According to r2SCAN meta-GGA, Co3Ni (Pmm2, #25) has an elastic constant (C44) of 101 GPa, an elastic constant (C55) of 71.6 GPa and an elastic constant (C66) of 92.3 GPa.
According to r2SCAN meta-GGA, Ti2V4Ga3C3 (C2/c, #15) has a volume of 12.3 Å³ per atom.
According to r2SCAN meta-GGA, Ba2ZnIn3Sn4 (P-4m2, #115) has a mean interband ε2 from 800 to 2500 nm of 26.
According to r2SCAN meta-GGA, Ca6Pt5 (Immm) has a states at the Fermi level per eV per atom of its element (Ca 3d) of 0.20 and a states at the Fermi level per eV per atom of its element (Pt 5d) of 0.10.
At the r2SCAN meta-GGA level, FeRhPtZn (F-43m, #216) shows a plasma frequency of 4.88 eV, a rms Fermi velocity of 3.86 ×10⁵ m/s, a resistivity times mean free path of 12.4 ×10⁻¹⁶ Ω m² and a spin polarisation of current of 69 %.
According to r2SCAN meta-GGA, GaPSeS3 (P1, #1) has an elastic constant (C45) of 0.3 GPa, an elastic constant (C46) of 1.4 GPa and an elastic constant (C56) of 0.8 GPa.
According to r2SCAN meta-GGA, Zr4GaC2As (P-6m2, #187) has a calculated band gap of 0.00 eV.
At the r2SCAN+rVV10 level, As2Te2S (P-1, #2) shows an electrons per atom (filled shells, Te 5p) of 4.1, a band centre from the valence band top (filled shells, Te 5p) of -2.38 eV, an electrons per atom (filled shells, S 3p) of 4.4 and a band centre from the valence band top (filled shells, S 3p) of -3.27 eV.
According to r2SCAN meta-GGA, TiCo6Sn6 (P6/mmm, #191) has a volume of 16.0 Å³ per atom.
According to r2SCAN+rVV10 shifted to the HSE06 gap, TlCuNpSe3 (Cmcm) has a calculated onset above band gap of 0.27 eV, an onset of direct absorption at 10 per μm of 1.99 eV, a direct absorption at 589 nm of 15 per μm and an efficiency of an ideal solar cell 0.5 μm thick by direct absorption of 23.8 %.
At the r2SCAN+rVV10 level, tin ditelluride (P-3m1, #164) shows a states at the Fermi level of 0.32 per eV per atom.
At the r2SCAN+U+rVV10 level, MnBrCl2 (C2/m, #12) shows a mean electron mass of 2.20 electron masses.